{"compound": "In2GaAsTe3", "space_group": "Pmm2", "method": "HSE06 hybrid DFT", "energy of formation [eV per atom]": -0.39}
{"compound": "Zn₄TeO₇", "space_group": "F4̄3m", "method": "HSE06 hybrid DFT", "energy of formation [eV per atom]": -1.27}